DFT results

Crystal  Symmetry  System  Theory  ⟨d(B–Si)⟩ (defect B, 3 neighbors, 64-site cell, 1 k-point) [angstrom]  net spin magnetic moment [Bohr magnetons]
diamond cubic elemental silicon  No. 227  pair made of a boron substitutional and chromium at an interstitial site (B_Si–Cr_i), defect charge +1, Cs symmetry, near-C3v geometry  DFT-r2SCAN  2.132  4